| Crystal | Symmetry | Theory | Result |
|---|---|---|---|
| Sc<sub>4</sub>ZrP<sub>5</sub> (10-12) surface | P6<sub>3</sub>/mmc | DFT-r2SCAN | surface formation energy 1.41 J/m^2 |
| NbCd4 | I4/mmm | DFT-r2SCAN | ΔH<sub>f</sub> 0.09 eV per atom |